First-principles data

With PBEsol on HSE06 geometries, we obtain for a Ga dangling bond (backed by three As) with Si in place of the Ga (charge +1; spin moment 1 μB; 1.0 Å into the In0.5Ga0.5As from the interface; nearest its centre are Si at 0.0 Å, As at 2.4 Å and As at 2.4 Å) in a stack of Al2O3 on In0.5Ga0.5As(110) (remark: atoms' shifts narrowly missed their lab check; one small model of the interface; the alloy is an ordered stand-in) a defect-induced ΔEB(Ga 2p) (initial state, averaged over 2 atoms 4.1 Å from the defect center) of 0.33 eV, a defect-induced ΔEB(O 1s) (initial state, averaged over 2 atoms 4.3 Å from the defect center) of 0.20 eV, a defect-induced O 1s core-level binding-energy shift without final-state effects, for an individual atom 4.4 Å from the defect centre of 0.21 eV and a defect-induced ΔEB(Al 2p) (initial state, averaged over 2 atoms 4.5 Å from the defect center) of 0.15 eV.
With PBEsol on HSE06 geometries, we obtain for an O vacancy with added 2 H (charge +4; 1.9 Å into the amorphous InGaZnO4 from the interface; nearest its centre are Ga at 1.2 Å, O at 1.3 Å and H at 1.5 Å) in a stack of non-crystalline Al2O3 layer over a non-crystalline InGaZnO4 underlayer (remark: atoms' shifts narrowly missed their lab check; one small model of the interface; includes a wider rearrangement of the stack; atoms move off their sites; the passivant doesn't stay bonded at the defect) a defect-induced Ga 2p core-level binding-energy shift without final-state effects, for an individual atom 3.2 Å from the defect centre of 0.85 eV, a defect-induced Ga 2p core-level binding-energy shift without final-state effects, for an individual atom 3.3 Å from the defect centre of 0.98 eV, a defect-induced O 1s core-level binding-energy shift without final-state effects, for an individual atom 3.3 Å from the defect centre of 0.03 eV, a defect-induced Zn 2p core-level binding-energy shift without final-state effects, for an individual atom 3.3 Å from the defect centre of 0.60 eV, a defect-induced Al 2p core-level binding-energy shift without final-state effects, for an individual atom 3.5 Å from the defect centre of 1.54 eV and a defect-induced Ga 2p core-level binding-energy shift without final-state effects, for an individual atom 3.6 Å from the defect centre of 0.74 eV.